180° domain wall parallel to (11-20) in Al0.750Y0.250N (wurtzite, P6_3mc), the armchair inversion boundary, one random arrangement of 240 sites by PBEsol on r²SCAN+rVV10 geometries (remark: not checked against measurements; the path didn't fully converge) → mean DW migration barrier, planar wall, per step 164 mJ/m²